Crystal & Case & Functional & Remark & Result \\
\hline
a-Y40O60 & ytterbium incorporated on the yttrium site & HSE06 & this method failed its lab check; a learned potential made the glass; the carrier often lies away from the defect & standard deviation of the (+1/0) charge transition level above the VBM across sites 0.26 eV \\
amorphous 51.5Ta2O5–36.4GeO2–12.1TeO2 (mol%) & - & r2SCAN & a learned potential made the glass & DC dielectric constant 16.074 \\